Calculated properties

substitutional Ni (for Al) at the NiAl/wurtzite-AlN (110)/(000-1) coincidence interface, AlN N-terminated, one antisite atom per 0.93 nm², matched at 8:11 surface cells, rotated by 12.4°, AlN strained by 3.7% and -2.7%; r²SCAN (remark: this method missed its lab check; an idealized interface, with no sites tried inside the AlN; the conductor would break within itself first); Rice-Wang change in the work of separation per antisite atom (negative if embrittling) (antisite atom on the NiAl fracture surface): 0.27 eV; change in the work of separation per area (antisite atom on the NiAl fracture surface): 0.05 J/m²